We ran MACE-MPA-0 (machine-learned potential) on In6GaAs7 (space group R3) (on the lattice of In6GaP7) and found that its bulk modulus is 84 GPa.
When Rh2LaP (space group Cmmm) is calculated with MACE-MPA-0 (machine-learned potential), the bulk modulus is 143 GPa.